Simulation summary

When Au impurity at the Σ5 (310)[001] symmetric tilt grain boundary in face-centered cubic Cu (solute swapped for a Cu atom 2.7 Å from the plane of the boundary, one per 0.81 nm² of boundary area) is calculated with r²SCAN (remark: this method missed its lab check), the E$_{seg}$ vs. substitutional solute in bulk Cu (E$_{seg}$ < 0: segregation favored) is -0.06 eV.